DFT results

crystal & system & functional & remark & shortest bond length Ru-Ru [Å] & longest bond length Ru-Ru [Å] & bond length Ru-O (to the adsorbate) [Å] \\
\hline
bare (0001)-oriented ruthenium surface & surface Ru atom (bonded to 9 Ru, and to O of the adsorbate; level with the adsorbate-free surface's top heavy atom; one of 3 alike) beside the adsorbed product of the step H2O → OH* + H* (H2O dissociates at a bond to H), areal coverage of 0.99 per square nanometer & r2SCAN+rVV10 & the product may have lower forms & 2.59 & 2.73 & 2.17 \\